Simulation summary

1. Bi(0001) on BaWO4(001) (scheelite structure): r²SCAN+rVV10 interfacial separation 2.84 Å
2. PtAl2/InP(110) interface: r2SCAN interfacial energy σ 0.76 J m-2
3. Ti/Ga2AsSb(110) interface: r2SCAN interfacial energy σ -0.82 J m-2
4. P-4m2 AlInAs2(112) [zincblende (110)] on Imma NiFe2O4(100) [spinel (110)]: r²SCAN+rVV10 with HSE06 band edges VBO (AlInAs2 − NiFe2O4) 1.12 eV, CBO (AlInAs2 − NiFe2O4) 0.00 eV
5. AuPb2/ZnO(000-1) interface: r²SCAN with HSE06 band edges (remark: this method failed its lab check) Ec − EF at the interface 0.44 eV, EF − Ev at the interface 2.06 eV
6. ScGe on AlGaAs2(001): r²SCAN with HSE06 band edges (remark: this method failed its lab check) Ec − EF at the interface 0.63 eV, EF − Ev at the interface 1.11 eV
7. P63/mmc ScTe(10-10)/R-3c AlF3(0001) contact: r²SCAN+rVV10 with HSE06 band edges (remark: this method failed a lab check: a barrier's change between two metals on one substrate) Ec − EF at the interface 1.20 eV, EF − Ev at the interface 9.55 eV
8. I4/mmm Ba2HfS4(001) on Pmc21 ScAlN2(010) [wurtzite (10-10)]: r²SCAN+rVV10 with HSE06 band edges VBO (Ba2HfS4 − ScAlN2) -0.84 eV, CBO (Ba2HfS4 − ScAlN2) -3.43 eV